First-principles data

compound & symmetry & system & functional & surface energy [J/m²] \\
\hline
monoclinic SbTeSe & C2/m & (20-1) surface plane & r²SCAN+D4 & 0.2 \\
triclinic MnFe$_{4}$Ga & P-1 & (01-2) surface plane & DFT-r2SCAN & 2.1 \\
trigonal HgSbAs & P3m1 & (0001) surface plane & r²SCAN+rVV10 & 0.4 \\
β-Cu2V2O7 & C2/c & (001) surface & r²SCAN+U+rVV10 & 0.8 \\